Computed values

compound; symmetry; system; functional; remark; lowest ω_opt(Γ) (< 0 if imaginary) [cm⁻¹]
Cu2InAlO4; P-3m1, No. 164; -; DFT (LDA); -; 53.36
ZrO2; P42/nmc; -; DFT (r2SCAN); doubtful: two programs disagree under PBEsol; 102.1
W4MnFeB4; P4/m, No. 83; -; SevenNet-l3i5 (machine-learned potential); -; 99.52
hexagonal FeTe; -; -; DFT-PBE; -; 112.8
HfPI; P3m1, No. 156; -; vdW-DF2; -; 59.34
rutile TiO2; -; (001) in-plane biaxial strain of +1%; DFT (r2SCAN); doubtful: two programs disagree under PBEsol; 20.99
NbW2C3; P63/mmc, No. 194; -; PET-OMat-S (machine-learned potential); -; 75.03
TaCrMo2P4; Pmm2, No. 25; -; PET-OMat-S (machine-learned potential); -; 82.65
zinc-blende CuCl; F-43m, No. 216; -2% [001] uniaxial strain; MACE-MPA-0 (machine-learned potential); -; 141.5
wurtzite CdO; P63mc, No. 186; (11-20) in-plane biaxial strain of +3%; DFT-PBEsol; -; 50.47
Hf2ZrSe6; P-31m; -; DFT (LDA); -; 60.04
NiAgPt2; P4/mmm, No. 123; -; MACE-MPA-0 (machine-learned potential); -; 100.4